| compound | symmetry | method | result |
|---|---|---|---|
| olivine-type ZnLu$_2$S$_4$ (121) surface | - | DFT (r2SCAN) | surface energy 0.75 J/m² |
| Y$_5$SiS$_4$ | I4/m | DFT (r2SCAN) | root-mean-square Fermi velocity 7.70 10⁵ m/s; plasma frequency along a 4.62 eV; plasma frequency along b 4.62 eV; plasma frequency along c 5.28 eV |
| Ta$_9$Ti$_7$Ba$_6$O$_{42}$ | Cm | DFT (r2SCAN) | shear modulus 85 GPa; Young's modulus 215 GPa |
| Ba3AlSbO7 | I4mm | hybrid DFT (HSE06) | energy of formation -2.51 eV per atom |
| Cr$_4$CdAgSe$_8$ | F-43m | DFT (r2SCAN) | energy of formation -0.74 eV per atom |
| ZnTi$_2$C MAX phase | - | isotropic Eliashberg theory in r2SCAN | superconducting temperature by isotropic Eliashberg theory 0.4 K |
| CsScW2O8 | P-3m1 | DFT (r2SCAN) | shear modulus 19 GPa; Young's modulus 48 GPa |
| MgCu$_2$GeTe$_4$ | I-42m | r2SCAN's bands fitted to HSE06's (with spin-orbit coupling) | band gap of the bands used, in HSE06 with spin-orbit coupling 0.79 eV |